r2SCAN+rVV10 run on RbLaPuBr6 in P-31c, #163 finished: La local moment = 0.09 Bohr magnetons, Pu local moment = 5.45 Bohr magnetons
r2SCAN+rVV10 run on TlPbTeI in R3m finished: average electron effective mass = 0.45 m₀
r2SCAN shifted to the HSE06 gap run on pyrochlore Dy2Sn2O7 finished: energy at which direct absorption first reaches 10 per micrometre = 5.75 eV, α_dir(589 nm) = 0.00 per μm, photovoltaic efficiency limit of a 0.5 μm film from direct optical transitions = 0.0 %
DFT (r2SCAN) run on Sr2AmO4 in Pbam finished: Am 6d electron count per atom (filled states) = 1.4, occupied Am 6d band center relative to the valence band maximum = -3.46 eV, Am 5f electron count per atom (filled states) = 5.9, occupied Am 5f band center relative to the valence band maximum = -1.16 eV, O 2p electron count per atom (filled states) = 5.0, occupied O 2p band center relative to the valence band maximum = -2.78 eV
DFT (r2SCAN) run on Ca2Ir4SnGe3 in P-4m2, #115 (remark: metallic, and in good metals electrons carry most of the heat) finished: B/G = 3.35, longitudinal elastic wave velocity (vl) = 4.35 km/s, shear wave velocity = 2.01 km/s, mean sound velocity vm = 2.27 km/s, Debye temperature = 254 K, theoretical minimum κL = 0.66 W/mK
DFT (r2SCAN) run on Zr3Rh in Cmcm, #63 finished: Zr 4d electron count per atom (filled states) = 3.0, zirconium 4d band centre (filled states only, Fermi level at zero) = -1.60 eV, Rh 4d electron count per atom (filled states) = 8.3, rhodium 4d band centre (filled states only, Fermi level at zero) = -3.18 eV
DFT (r2SCAN) run on Rb3Eu(PO4)2 in P-3m1, #164 finished: electron density-of-states effective mass = 5.2 m₀, Nc at 300 K = 3e+20 cm^-3, energy separation to the next conduction band of the same spin = 4.76 eV, exchange splitting between the conduction band minima of the two spin channels = 3.96 eV, hole effective mass mp* = 5.5 m₀, hole DOS effective mass = 6.6 m₀
DFT (r2SCAN) run on WMoRhPt in Pmmm, #47 finished: Pt 5d electron count per atom (filled states) = 8.7, platinum 5d band centre (filled states only, Fermi level at zero) = -4.60 eV
DFT (r2SCAN) run on NiRh4Zn in C2/m, #12 finished: volume per atom = 13.2 Å3/atom
r2SCAN+U run on Np(OH)2Cl in P21/m, #11 finished: computed band gap = 2.79 eV
hybrid DFT (HSE06) run on CsKMgBr4 in P21/m, #11 finished: computed minimum vertical gap between the valence and conduction bands = 5.40 eV, computed band-gap energy (incl. SOC) = 5.34 eV
r2SCAN+rVV10 run on NbSe2Cl2 in P-1, #2 finished: conduction-band mass along the layers = 1.2 m₀, electron density-of-states effective mass = 3.9 m₀, Nc at 300 K = 2e+20 cm^-3, CB1–CB2 separation = 0.63 eV, hole effective mass mp* = 2.6 m₀, mh* (∥ layers) = 4.3 m₀